Calculated properties

optB88-vdW//rev-vdW-DF2 run on atomic Al adsorbate/Mo(110) system (remark: the same calculation in rev-vdW-DF2 missed its lab check) finished: formation energy (against Al(s)) = -0.60 eV
rev-vdW-DF2//r²SCAN+rVV10 run on (111) surface of cubic bixbyite In2O3, initially clean, after substitution of 2 F for each of 1.7 O atoms per nm², removal of one surface atom as InF3(g), 1.78 nm^2 surface supercell (remark: not checked against measurements; an upper bound) finished: removal energy (at the easiest site found, with any ligands taken from the surface) = 6.41 eV
RPBE on rescaled r²SCAN geometries run on Ta (Im-3m), free-standing 0.23 nm thick (110) film, 1 atom thick, at 300 K, current in the [1-1-1] direction (remark: not checked against measurements) finished: ballistic conductance per width (Fermi level shifted by -0.2 eV) = 7.26 G₀/nm, ballistic conductance per width (Fermi level shifted by -0.1 eV) = 7.09 G₀/nm, ballistic conductance per width (Fermi level shifted by +0.1 eV) = 7.39 G₀/nm, ballistic conductance per width (Fermi level shifted by +0.2 eV) = 7.72 G₀/nm
HSE06 run on baddeleyite-type HfO2, iron interstitial (Fe_i), charge -1, spin 1/2, about C1 symmetry, nucleus: O with 3 Hf at 2.05 to 2.15 Å, 2.77 Å from the atom with the most spin finished: isotropic ¹⁷O hyperfine coupling a = -15.4 MHz, axial ¹⁷O hyperfine coupling b (A∥ = a + 2b) = -3.41 MHz, quadrupole coupling eQVzz/h of ¹⁷O = 1.08 MHz, field-gradient asymmetry η = 0.29, net spin on the atom (in its Voronoi cell) = 0.019 electrons, net s spin on the atom (in its PAW sphere) = 0.002 electrons
HSE06 on r²SCAN geometries run on low-density a-InGaZnO4 model with ρ = 5.53 g·cm⁻³, O atom (bonded to 1 In, 1 Ga and 1 Zn; 3.02 Å from the defect) at an O vacancy holding one H (charge -1; as H on metal; the missing O was bonded to 1 Ga and 2 Zn; nearest metals Zn at 1.8 Å, Zn at 2.5 Å, Ga at 2.7 Å, Zn at 3.4 Å and Ga at 3.8 Å) (remark: such values missed their lab check; a learned potential made the glass; metals trap two of the electrons, and in HSE06 such forms are almost never as stable as charge +1) finished: quadrupole coupling C_Q of ¹⁷O = 4.86 MHz
PBEsol + non-self-consistent spin-orbit coupling on rescaled r²SCAN geometries run on MoSi2 (I4/mmm), free-standing 0.56 nm diameter [100] nanowire, 6 atoms/cell, cell formula Mo2Si4, 300 K, I ∥ wire axis (remark: not checked against measurements; partly reconstructed from the ideal cut; very sensitive to the Fermi level) finished: ballistic conductance (Fermi level shifted by -0.2 eV) = 3.41 G₀, ballistic conductance (Fermi level shifted by -0.1 eV) = 2.07 G₀, ballistic conductance (Fermi level shifted by +0.1 eV) = 2.01 G₀, ballistic conductance (Fermi level shifted by +0.2 eV) = 3.89 G₀
r²SCAN + transition-state theory run on H interstitial in 1:3:2 (In:Ga:Zn) amorphous In-Ga-Zn oxide, 168-atom cell, configuration 1 (remark: a learned potential made the glass; the activation energy is too high, to judge by measurements) finished: log10 of the defect's diffusivity in cm²/s (at 100 °C, Fermi level at the conduction band minimum, with trapping at charge -1) = -19.5, log10 of the defect's diffusivity in cm²/s (at 200 °C, Fermi level at the conduction band minimum, with trapping at charge -1) = -15.6, log10 of the defect's diffusivity in cm²/s (at 300 °C, Fermi level at the conduction band minimum, with trapping at charge -1) = -13.1, log10 of the defect's diffusivity in cm²/s (at 400 °C, Fermi level at the conduction band minimum, with trapping at charge -1) = -11.3
harmonic transition-state theory on r²SCAN+rVV10//rev-vdW-DF2 run on *Rh(CH2CHCH2)3 → *Rh(CH2CHCH2)2(CH2CHCH) + *H over Rh(211) (remark: the same calculation in rev-vdW-DF2 missed its lab check on barriers; it probably has a faster way to split; the slab's lower magnetic state isn't used) finished: log10 of the forward rate constant in s⁻¹ (200 °C) = 8.2, log10 of the forward rate constant in s⁻¹ (300 °C) = 9.0, log10 of the forward rate constant in s⁻¹ (400 °C) = 9.6, log10 of the backward rate constant in s⁻¹ (300 °C, per site at unit coverages) = 2.5, log10 of the reaction probability per collision from the gas (300 °C) = 0.0
PBE0-D3(BJ)//ωB97X-D3(BJ) run on gaseous Co(acac)⁺, quartet, cation of: (acetylacetonato)cobalt finished: electronic energy of the doublet relative to the quartet = 0.55 eV
r²SCAN on r²SCAN+rVV10 geometries run on NH2/NH-terminated β-Si3N4(0001) with 6.0 NH2 nm⁻² and 6.0 NH nm⁻², B atom (bonded to 3 F, and to N of the surface) of intact adsorbed BF3, adsorbed at an areal density of 0.67/nm² finished: Bader charge of B (ground state) = 2.43 e, Bader charge of B (with the core hole, counting its charge) = 2.15 e, adsorbate's gain of Bader electrons with the core hole (which overstates the charge transfer) = 0.56
RPBE run on interstitial C at the Σ3 (111)[1-10] symmetric tilt grain boundary in bcc W, one C atom per 0.17 nm² of boundary, pulled along its normal at 0 K with the lateral lattice held, 30-site bicrystal 4.5 Å across at its narrowest with boundaries 14 Å apart (remark: not checked against measurements; the boundary with C gave way in part first, so it may depend much on the loading steps; too small to tell from the scatter between runs) finished: change in the ideal tensile strength from the clean boundary's = 2.8 %
LDA run on rutile TiO2 with 2 La for Ti and 1 O vacancy in 8 formula units, lowest arrangement found, (001) film at +2% biaxial strain, space group P1, the ideal rutile cell's axes a ≤ b (remark: the same calculation in PBEsol on the r2SCAN+rVV10 structure missed its lab check; the rutile cell is partly reconstructed) finished: optical permittivity along a = 4.99, optical permittivity along b = 5.13, optical permittivity along c = 5.60